With DFT-r2SCAN, we obtain for calcium scandium nickel phosphide (CaScNi₂P₂) (space group P-3m1, No. 164) a formation energy of -1.15 eV atom⁻¹.
With DFT-r2SCAN, we obtain for LaIrBN (space group P4/nmm, No. 129) a formation energy of -1.24 eV atom⁻¹.
With DFT-r2SCAN, we obtain for barium strontium zinc silicide (Ba₂Sr₂Zn₃Si₅) (space group P-6m2, No. 187) a formation energy of -0.48 eV atom⁻¹.
Calculations on thallium gold uranium selenide (TlAuUSe₃) (space group Cmcm, No. 63) with r²SCAN+rVV10 yield a formation energy of -0.93 eV atom⁻¹.
With DFT-r2SCAN, we obtain for LaRhAl (space group P-62m) a formation energy of -0.83 eV atom⁻¹.
Calculations on K2Co(SeO4)2·6H2O (space group P21/c) with r²SCAN+U yield a formation energy of -1.22 eV atom⁻¹.
Calculations on HgInS (space group C2/m) with r²SCAN+rVV10 yield a formation energy of -0.39 eV atom⁻¹.
With r²SCAN+U, we obtain for thallium nickel gallium oxide (TlNiGaO₄) (space group Imma, No. 74) a formation energy of -1.36 eV atom⁻¹.
With DFT-r2SCAN, we obtain for Rh3IrPt4 (space group I4/mmm) a formation energy of 0.01 eV atom⁻¹.
Calculations on TiNi9Al2 (space group P4/mmm) with DFT-r2SCAN yield a formation energy of -0.44 eV atom⁻¹.
With DFT-r2SCAN, we obtain for intermetallic La₂MgPt₄Sn₃ (space group P-4m2, No. 115) a formation energy of -0.98 eV atom⁻¹.
Calculations on V2Rh6Ir (space group C2/m) with DFT-r2SCAN yield a formation energy of -0.32 eV atom⁻¹.
Calculations on intermetallic Ti₃Rh (space group Immm, No. 71) with DFT-r2SCAN yield a formation energy of -0.48 eV atom⁻¹.
Calculations on AgSbSe2 (space group Pnma) with r²SCAN+rVV10 yield a formation energy of -0.20 eV atom⁻¹. Measurements on AgSbSe2 (Fm-3m) find a formation enthalpy of -91 kJ/mol (298 K, EMF).
With DFT-r2SCAN, we obtain for Pb2NpO5 (space group Immm) a formation energy of -2.19 eV atom⁻¹.
With DFT-r2SCAN, we obtain for Ba2Pt3Si5 (space group Ibam) a formation energy of -0.76 eV atom⁻¹.
Calculations on Rb2LiPuF6 (space group Fm-3m) with r²SCAN+U yield a formation energy of -3.44 eV atom⁻¹.
With r²SCAN+rVV10, we obtain for Sb(SH)S (space group Pnma, No. 62) a formation energy of -0.28 eV atom⁻¹.
With DFT-r2SCAN, we obtain for intermetallic Yb₂Sn (space group P6₃/mmc, No. 194) a formation energy of -0.73 eV atom⁻¹.
With r²SCAN+U, we obtain for bismuth chromium protactinium oxide (Bi₂CrPaO₆) (space group P1, No. 1) a formation energy of -2.18 eV atom⁻¹.
With DFT-r2SCAN, we obtain for thulium yttrium silver selenide (TmYAg₂Se₄) (space group Cmm2, No. 35) a formation energy of -1.43 eV atom⁻¹.
Calculations on intermetallic MnRh₃Zn₄ (space group P4/mmm, No. 123) with DFT-r2SCAN yield a formation energy of -0.38 eV atom⁻¹.
With DFT-r2SCAN, we obtain for intermetallic Mg₃HfPd₄ (space group I4/mmm, No. 139) a formation energy of -0.71 eV atom⁻¹.
With r²SCAN+rVV10, we obtain for C₉H₆FNO₂ (space group P2₁/c, No. 14) a formation energy of -0.36 eV atom⁻¹.
Calculations on La(SeO3)2 (space group C2/c) with DFT-r2SCAN yield a formation energy of -1.62 eV atom⁻¹.
With r²SCAN+rVV10, we obtain for rubidium sodium bromide (Rb₂NaBr₃) (space group C2/c, No. 15) a formation energy of -1.88 eV atom⁻¹.
Calculations on intermetallic SrLa₂Sn₂ (space group P4/mbm, No. 127) with DFT-r2SCAN yield a formation energy of -0.81 eV atom⁻¹.
Calculations on La3Ni2PtSn3 (space group P-62m) with DFT-r2SCAN yield a formation energy of -0.78 eV atom⁻¹.
Calculations on rubidium platinum oxide (Rb₃Pt₂O₆) (space group R-3, No. 148) with DFT-r2SCAN yield a formation energy of -1.13 eV atom⁻¹.
With r²SCAN+rVV10, we obtain for LiTlNbCl6 (space group P-31c) a formation energy of -1.61 eV atom⁻¹.
With DFT-r2SCAN, we obtain for intermetallic Y₃NiAl₃ (space group C2/m, No. 12) a formation energy of -0.49 eV atom⁻¹.
With DFT-r2SCAN, we obtain for Sr12Au6In (space group Im-3) a formation energy of -0.57 eV atom⁻¹.